First-principles data

FeNi5 (No. 189) | MACE-MPA-0 (machine-learned potential) (remark: without LO-TO splitting) | maximum zone-center phonon frequency (no LO-TO splitting) 274 cm-1